Calculated properties

Na3UCl7 in P63mc; r2SCAN+rVV10 (remark: the magnetic order is undecided); magnetization M: 0.18 Bohr magnetons per atom
LaCdSb2 in P4/nmm; DFT (r2SCAN); magnetization M: 0.00 Bohr magnetons per atom
Rb3SbSe2F4 in C2; r2SCAN+rVV10; magnetization M: 0.00 Bohr magnetons per atom
NaPbNbTcO6 in Cm; DFT (r2SCAN); magnetization M: 0.00 Bohr magnetons per atom
KYCu2As2 in P-3m1; DFT (r2SCAN); magnetization M: 0.00 Bohr magnetons per atom
Cs2CrSnCl6 in C2/c; r2SCAN+U+rVV10; magnetization M: 0.00 Bohr magnetons per atom
ZrGeSb in P4/nmm; DFT (r2SCAN); magnetization M: 0.00 Bohr magnetons per atom
Y2Cu4P5 in I4/mmm; DFT (r2SCAN); magnetization M: 0.00 Bohr magnetons per atom
TiCl3 (titanium trichloride) in P-1; r2SCAN+U (remark: the magnetic order is undecided); magnetization M: 0.00 Bohr magnetons per atom
ZnBe2N2 in P63mc; DFT (r2SCAN); magnetization M: 0.00 Bohr magnetons per atom
WOsB3 in P63mc; DFT (r2SCAN); magnetization M: 0.00 Bohr magnetons per atom
Mg5Ni2Co3O9 in Pmm2; DFT (r2SCAN); magnetization M: 0.00 Bohr magnetons per atom
KZn2As2 in I4/mmm; r2SCAN+rVV10; magnetization M: 0.00 Bohr magnetons per atom
Ba2HgGe in Fm-3m; r2SCAN+rVV10; magnetization M: 0.00 Bohr magnetons per atom
Rb2Sn2O3 in R-3m; r2SCAN+rVV10; magnetization M: 0.00 Bohr magnetons per atom
Na2(NO2)(NO3) in P1; DFT (r2SCAN); magnetization M: 0.00 Bohr magnetons per atom